With LDA, we obtain for Pt at the Cu position in orthorhombic copper germanate (1 in 6) (remark: not the ground state; doubtful: the moment doesn't fit the electron count, so bands are partly filled on this k-mesh) a M_tot per cell of 0.863 μB and a highest spin moment of any atom of 0.493 μB.

With r2SCAN+D4, we obtain for Cu3 Mg1 Zn2(10-10) (P6₃/mmc, No. 194) (7.2 Å film) a work function φ of 4.45 eV.

Calculations on Co3 Ir1 Pt4 Si4 (I-42m, No. 121) with HSE06 yield an average DOS within approximately ±0.4 eV of the Fermi level of 0.372 states/eV per atom.

Calculations on Ge1 S4 Se4 Si1 Sn2 (P1, No. 1) with rev-vdW-DF2 yield an E_mix (ref. SnGeS₂Se₂ and SnSiS₂Se₂, both Cm) of -0.575 meV atom⁻¹.

With BLYP, we obtain for Ge2 Ir1 Pt1(010) (P2₁/m, No. 11) (7.4 Å film) an average DOS within approximately ±0.2 eV of the Fermi level of 0.517 states/eV per atom.

Calculations on Ni1 Sc6 Zn5 (Cmmm, No. 65) with SOGGA yield an average DOS within approximately ±0.4 eV of the Fermi level of 0.808 states/eV per atom.

With r2SCAN+rVV10, we obtain for Ta at the Ti position (next to 4 Ru and 4 Ti) in Ru1 Ti3 (Fm-3m, No. 225) (1 in 24) an average DOS within approximately ±0.4 eV of the Fermi level of 0.834 states/eV per atom, a near-E_F spin polarization of -3.87 %, a M_tot per cell of 22.44 μB and a highest spin moment of any atom of 1.369 μB.

With HSE06, we obtain for Na at the Rb position (9-fold site) in Br4 Rb1 (P1, No. 1) (1 in 6) a computed widest band gap in the vicinity of the Fermi level of 3.291 eV and a computed E_LUMO − E_HOMO of 3.291 eV.

Calculations on Sn1 Zr2(101) (I4/mcm, No. 140) (6.6 Å film) with r2SCAN yield a work function φ of 3.54 eV.

With HISS, we obtain for the (110) surface of CdHgSeTe (Pmc21) (7.7 Å film) a computed E_g of 2.00 eV.

With r2SCAN, we obtain for Ni1 O2 S1 Sr1 (Cmcm, No. 63) a computed E_g of 0.30 eV.

With HISS+SOC, we obtain for Bi2 Co2 Sc1 Ta1 (Pmn2₁, No. 31) a computed E_g of 0.96 eV.